Calculations on orthorhombic Al₅As₃Se₃ (Pmm2) with full matrix elements in PBEsol, on HSE06's bands yield a mobility of holes computed using the full matrix elements of 9 cm² V⁻¹ s⁻¹.